V2Se5 (I4/mmm); DFT-PBE; density of states N(E) averaged over approximately E_F ± 0.2 eV: 0.733 states/eV per atom
ordered In0.5Al0.5 (No. 166); optB88-vdW; density of states N(E) averaged over approximately E_F ± 0.2 eV: 0.458 states/eV per atom
cobalt nickel silicide (CoNiSi) (No. 156); DFT (LDA); density of states N(E) averaged over approximately E_F ± 0.2 eV: 0.715 states/eV per atom
ordered CuMnP0.5As0.5 (No. 99); WC; density of states N(E) averaged over approximately E_F ± 0.2 eV: 0.337 states/eV per atom; maximum site-projected spin moment: 2.707 Bohr magnetons
GeSi3C4 (Pmm2); rev-vdW-DF2; density of states N(E) averaged over approximately E_F ± 0.2 eV: 0.185 states/eV per atom
Mn2FeO6, sheet; BLYP (remark: not the ground state); density of states N(E) averaged over approximately E_F ± 0.2 eV: 0.583 states/eV per atom; spin polarization around the Fermi energy: -100 %; maximum site-projected spin moment: 2.447 Bohr magnetons
Ir-Co-Ni compound IrCo2Ni (No. 25); revPBE; density of states N(E) averaged over approximately E_F ± 0.2 eV: 1.023 states/eV per atom; mean magnitude of the group velocity on the Fermi surface: 2.742 10⁵ m/s; spin polarization around the Fermi energy: -35.66 %; maximum site-projected spin moment: 1.941 Bohr magnetons
cobalt zirconium silicide (Co2ZrSi6) (No. 164); TPSS; density of states N(E) averaged over approximately E_F ± 0.2 eV: 0.301 states/eV per atom
platinum tungsten silicide (PtWSi) (No. 189), external pressure of 3 GPa; revPBE+SOC; density of states N(E) averaged over approximately E_F ± 0.2 eV: 0.520 states/eV per atom
As2Cd3I2Mn (No. 156), -1% [1-100] uniaxial strain; DFT-PBE (remark: doubtful); density of states N(E) averaged over approximately E_F ± 0.2 eV: 0.082 states/eV per atom; spin polarization around the Fermi energy: -39.56 %
Co3GePtS2 (No. 166); RPBE; density of states N(E) averaged over approximately E_F ± 0.2 eV: 0.765 states/eV per atom; spin polarization around the Fermi energy: -14.39 %; maximum site-projected spin moment: 0.836 Bohr magnetons
GeNi3Pd3Si2 (No. 174), (0001) in-plane biaxial strain of -3%; DFT-PBEsol; density of states N(E) averaged over approximately E_F ± 0.2 eV: 0.274 states/eV per atom; ⟨σ_∥⟩ (tension positive): -5.269 GPa
ordered Sn0.75Si0.25 (No. 156); SCAN; density of states N(E) averaged over approximately E_F ± 0.2 eV: 0.071 states/eV per atom
Li-Al compound LiAl3 (No. 139); DFT-r2SCAN; density of states N(E) averaged over approximately E_F ± 0.2 eV: 0.320 states/eV per atom; mean magnitude of the group velocity on the Fermi surface: 11.17 10⁵ m/s
Fe-Pt-Co compound Fe2Pt3Co3 (No. 99), (001) in-plane biaxial strain of +2.4%; DFT (LDA); density of states N(E) averaged over approximately E_F ± 0.2 eV: 0.975 states/eV per atom; spin polarization around the Fermi energy: -34.96 %; maximum site-projected spin moment: 2.884 Bohr magnetons
Br3I3K2W (No. 160); RPBE; density of states N(E) averaged over approximately E_F ± 0.2 eV: 1.046 states/eV per atom
palladium nickel silicide (PdNi3Si4) (No. 146); DFT-r2SCAN; density of states N(E) averaged over approximately E_F ± 0.2 eV: 0.332 states/eV per atom
Hf-Mo-Pt compound HfMoPt8 (No. 2), +2.4% strain along the [001] axis, no transverse cell relaxation; DFT-PBEsol; density of states N(E) averaged over approximately E_F ± 0.2 eV: 1.059 states/eV per atom; E_strained − E_unstrained: 10.92 meV/atom; axial stress under uniaxial loading (tensile positive): 9.141 GPa
MnBi (manganese bismuthide) (No. 194); DFT (LDA); density of states N(E) averaged over approximately E_F ± 0.2 eV: 0.536 states/eV per atom; mean magnitude of the group velocity on the Fermi surface: 5.319 10⁵ m/s; spin polarization around the Fermi energy: -0.41 %; maximum site-projected spin moment: 3.149 Bohr magnetons [expt.: ordered moment 3.8 μB (NiAs type, powder, for Mn, 293 K, magnetic form factor extrapolated to zero scattering vector, neutron diffraction)]
niobium titanium silicide (NbTi2Si6) (No. 21); DFT-PBE; density of states N(E) averaged over approximately E_F ± 0.2 eV: 0.309 states/eV per atom
ZrS (zirconium monosulfide) (No. 129), (100) in-plane biaxial strain of -1%; DFT (LDA); density of states N(E) averaged over approximately E_F ± 0.2 eV: 0.567 states/eV per atom; mean magnitude of the group velocity on the Fermi surface: 6.077 10⁵ m/s; E_strained − E_unstrained: 2.534 meV/atom; ⟨σ_∥⟩ (tension positive): -2.410 GPa
Tl-Al compound Tl3Al (No. 187), external pressure of 0.5 GPa; DFT (LDA) (remark: doubtful); density of states N(E) averaged over approximately E_F ± 0.2 eV: 0.338 states/eV per atom
tin silicide (SnSi2) (No. 139); DFT-r2SCAN; density of states N(E) averaged over approximately E_F ± 0.2 eV: 0.453 states/eV per atom; mean magnitude of the group velocity on the Fermi surface: 12.44 10⁵ m/s; relative total energy (P3m1 phase taken as zero): 401.1 meV/atom
calcium cobalt germanide (CaCo2Ge2) (No. 139), keeping the YCo2Ge2 lattice; DFT (LDA); density of states N(E) averaged over approximately E_F ± 0.2 eV: 0.465 states/eV per atom
MnFeCo3Pd3 (Pmmm), +1.5% shear strain between [100] and [001]; PW91; density of states N(E) averaged over approximately E_F ± 0.2 eV: 1.131 states/eV per atom; spin polarization around the Fermi energy: -17.00 %; maximum site-projected spin moment: 2.997 Bohr magnetons
TiCu (R-3m); DFT-r2SCAN; density of states N(E) averaged over approximately E_F ± 0.2 eV: 1.178 states/eV per atom; mean magnitude of the group velocity on the Fermi surface: 3.380 10⁵ m/s
BKSe2 (No. 8), external pressure of 5 GPa; optB88-vdW; density of states N(E) averaged over approximately E_F ± 0.2 eV: 0.357 states/eV per atom; mean magnitude of the group velocity on the Fermi surface: 3.729 10⁵ m/s
simple cubic elemental bismuth, external pressure of 2 GPa; r2SCAN+rVV10; density of states N(E) averaged over approximately E_F ± 0.2 eV: 0.507 states/eV per atom; mean magnitude of the group velocity on the Fermi surface: 18.23 10⁵ m/s
Ru-Pt-Ni compound Ru2PtNi (No. 99), (001) in-plane biaxial strain of -1.2%; DFT-PBE; density of states N(E) averaged over approximately E_F ± 0.2 eV: 1.202 states/eV per atom; mean magnitude of the group velocity on the Fermi surface: 3.788 10⁵ m/s; E_strained − E_unstrained: 5.223 meV/atom; ⟨σ_∥⟩ (tension positive): -5.238 GPa
CoGeIrSi (No. 4); DFT (LDA) (remark: doubtful); density of states N(E) averaged over approximately E_F ± 0.2 eV: 0.267 states/eV per atom
Pt4SiGe3 (Pm); DFT-PBE; density of states N(E) averaged over approximately E_F ± 0.2 eV: 0.462 states/eV per atom
WCo3 (Pm-3m); DFT-PBE; density of states N(E) averaged over approximately E_F ± 0.2 eV: 0.751 states/eV per atom; mean magnitude of the group velocity on the Fermi surface: 2.337 10⁵ m/s; spin polarization around the Fermi energy: -5.56 %; maximum site-projected spin moment: 0.226 Bohr magnetons